At the harmonic transition-state theory on RPBE//rev-vdW-DF2 level, SiI$_{3}$OCH$_{3}$* → SiI$_{2}$OCH$_{3}$* + I* on O-precovered, Si-terminated NbSi$_{2}$(10-12) (11.7 O/nm²) (slab area 1.53 × 10⁻¹⁴ cm² per cell) (remark: the surface itself rearranges; the layer rearranges into a lower form than its reference; the layer rearranges into a higher form than its reference, and a lower one may exist; the layer has a lower arrangement that the search missed; may include a further rebuilding of the surface) shows a log10 of the backward rate constant in s⁻¹ (300 °C, per site at unit coverages) of -1.5.

At the r2SCAN+rVV10 on rescaled PBEsol geometries level, the germanium impurity atom on the (110) facet of cubic Mo (Im-3m, cubic) (surface: vicinal (5 4 -1) (no reconstruction), step-edge direction: [1-11], terrace width: 11.5 Å, coverage: 1 Ge per 8.1 Å of step) (remark: this method missed its lab check) shows a binding energy to the step (from its best terrace site to its best step site, positive if it gathers at steps) of 0.36 eV, a change in the step energy per length (on moving the Ge from the terrace to the step) of -44 meV/Å, a log10 of the ratio of its best step site's occupancy to its best terrace site's (dilute Boltzmann estimate at 25 °C) of 6.0, a log10 of the ratio of its best step site's occupancy to its best terrace site's (dilute Boltzmann estimate at 200 °C) of 3.8 and a log10 of the ratio of its best step site's occupancy to its best terrace site's (dilute Boltzmann estimate at 400 °C) of 2.7.

At the rev-vdW-DF2 level, the reaction N(CH3)2* → CH3NCH2* + H* on Mo/Si-terminated tetragonal MoSi2(110) shows a C-H distance in the transition state (breaking bond) of 1.66 Å, a magnitude of the transition state's imaginary frequency (rigid slab) of 690 cm-1, a net Bader charge on the adsorbate in the transition state of -0.58 e and a zero-point correction to the forward barrier of -0.13 eV.

According to r²SCAN, Na interstitial at a threading edge dislocation in hexagonal GaN (P6$_{3}$mc, hexagonal) (Burgers vector 1/3⟨11-20⟩, line along [0001], glide plane (1-100), core structure: 8 ring, one defect per 10.4 Å of line) (remark: this method missed its lab check in Si; the clean core has a lower form, which was corrected for; the core shifts or is rebuilt, so it depends on the defects' spacing) has a binding energy to the dislocation (positive if they attract, Fermi level 0.5 eV above the valence band) of 3.81 eV and a binding energy to the dislocation (positive if they attract, Fermi level 2.03 eV above the valence band) of 4.68 eV.

According to PBEsol on HSE06 geometries, the Si–Ti complex (Si$_{\mathrm{Al}}$–Ti$_{\mathrm{Al}}$) in wurtzite AlN (P6$_{3}$mc, hexagonal) (charge -1, spin 3/2, about C1 symmetry, nucleus: Si with 4 N at 1.68 to 1.79 Å, part of the defect, 3.21 Å from the atom with the most spin) (remark: the isotropic part lacks core polarization) has an isotropic ²⁹Si hyperfine coupling a of -36.8 MHz and an axial ²⁹Si hyperfine coupling b (A∥ = a + 2b) of -0.67 MHz.

At the r²SCAN level, an In atom (bonded to 5 O; 2.87 Å from the defect) at two interstitial H from a split H2 (charge 0; as one H on metal and a hydroxyl; the metals nearest to either H are In at 1.8 Å, Zn at 2.3 Å, Zn at 2.4 Å, In at 2.8 Å and In at 2.8 Å) in amorphous InZnO_x (In/Zn = 5/1) (remark: not checked against measurements; a learned potential made the glass; with the core hole its sign may differ) shows an initial-state In 1s binding-energy shift (relative to its element's mean in the defect-free film) of 0.30 eV and an initial-state In 1s binding-energy shift (relative to the same atom without the defect) of 0.38 eV.

At the r2SCAN on HSE06 geometries level, N on O's site next to N on O's site in hexagonal La2O3 (P-3m1) (charge +1, spin 1/2, on the O site with 6 La at a mean 2.73 Å and the O site with 4 La at a mean 2.39 Å, about Cs symmetry, nucleus: La with 6 O at 2.35 to 2.78 Å and 1 N at 2.65 Å, 2.65 Å from the atom with the most spin) (remark: this charge is never the stable one) shows a net spin on the atom (in its Voronoi cell) of 0.022 electrons.

According to LDA, the tetragonal polymorph of HfO$_{2}$ (P42/nmc) with 6.25% of its cation sites taken by La and 6.25% by Nb (coherent with the (001) plane of the polar phase at -2% biaxial strain, in its own most stable orientation, one SQS supercell (Hf$_{28}$La$_{2}$Nb$_{2}$O$_{64}$)) (remark: the same calculation in r2SCAN+rVV10 missed its lab check; the tetragonal cell is distorted, and is tetragonal only on average) has an energy relative to the polar Pca21 film of 17.6 meV per formula unit.

According to ωB97M-V/SMD//B3LYP-D4, the first intermediate in the aqueous cleavage of the Si-N bond of Si(NH2)F2-N(SiH3)2 (a cluster model of silicon nitride) by HF with HCl (3 further explicit waters, etchant at 1 mol/L, its parts already together, associative path; at this point: adduct) has a Si-N Wiberg bond order (bond to the leaving group) of 0.79, an intrinsic atomic orbital charge on the central Si of 1.95 e and an intrinsic atomic orbital charge on the leaving N of -1.32 e.

According to r2SCAN-D4//ωB97X-D3(BJ), the gas-phase ion-pair formation e⁻ + Fe(CO)4(PF3) → Fe(CO)4⁺ + PF3⁻ + e⁻ (remark: not checked against measurements; the double hybrid and the other functionals disagree; a ground state's spin is unsure) has a thermochemical threshold energy at 0 K of 9.69 eV.

According to LAK on r2SCAN+rVV10 geometries, Se-site-doped 2H-WSe$_{2}$ (P63/mmc) with an atomic ratio Cl/(Se + Cl) of 1.56% (5.0×10²⁰ cm⁻³) (ordered uncharged dopants in a bulk layered crystal, r2SCAN+rVV10-optimized lattice of the undoped material, spin-orbit effects ignored) (remark: the same calculation in HSE06 missed its lab check) has an optical effective mass along c (undoped host with as many electrons in rigid bands) of 0.521 m_e and an optical effective mass perpendicular to c (undoped host with as many electrons in rigid bands) of 0.577 m_e.

According to r2SCAN+rVV10 on rev-vdW-DF2 geometries, an ordered monolayer of the thiol C6HF5S (R-SH → RS* + ½ H2, R = pentafluorophenyl) on bare Ru(0001) (3.97 molecules per nm², 2 per cell) (remark: not checked against measurements) has a reaction energy per molecule (from the uncoated surface and the gas, negative if favourable) of -2.66 eV and a work function of the uncoated surface of 5.17 eV.

According to HSE06 on r2SCAN geometries, one excess Ge atom in organosilicate low-k dielectric (SiCOH) with 1/4 of bridges as CH$_{2}$ (mean of per-cell minimum-energy sites) (remark: not checked against measurements; the glass is a bond-switching model) has a transition level above valence band (+2/+1) of 1.60 eV and a transition level above valence band (+1/0) of 2.11 eV.

At the r2SCAN+rVV10 level, a Zr atom (bonded to 4 N, and to O of the surface) of intact adsorbed Zr(NMe2)4 on clean MgO(100) (θ = 0.71 nm⁻²) shows a shortest bond length Zr-N of 2.09 Å, a longest bond length Zr-N of 2.17 Å, a bond length Zr-O (to the surface) of 2.27 Å and a height above the adsorbate-free surface's top heavy atom of 2.6 Å.

According to r²SCAN, an In atom (neighbours O at 2.11, 2.12, 2.19, 2.19 and 2.30 Å; nearest metal Zn at 3.09 Å; 4.18 Å from the defect) at an O vacancy with one H 2.7 Å away (charge 0; as H on metal; the missing O was bonded to 1 In, 1 Ga and 1 Zn; the metals nearest to the vacant site are In at 2.0 Å, Zn at 2.1 Å, Zn at 2.3 Å, Zn at 3.1 Å and In at 3.2 Å) in amorphous-phase InGaZnO$_{4}$ (remark: not checked against measurements; a learned potential made the glass; the structure isn't a minimum in HSE06; it may ionize in a larger cell; this method's Ga and In couplings were 30 to 70% too small in two measured radicals; the isotropic part lacks core polarization; this form is never the stable one in HSE06) has an isotropic ¹¹⁵In hyperfine coupling of 149 MHz, a principal ¹¹⁵In hyperfine value (smallest in size) of 148 MHz, a principal ¹¹⁵In hyperfine value (middle in size) of 149 MHz and a principal ¹¹⁵In hyperfine value (largest in size) of 151 MHz.

At the r²SCAN level, substitutional Ge on the Hf site in cubic HfC (Fm-3m, cubic) shows a Bader charge of Ge of 1.39 e, a magnetic moment of Ge of 0 μB, a relaxation volume of -2.7 Å³ and a shortest Ge-C distance of 2.29 Å.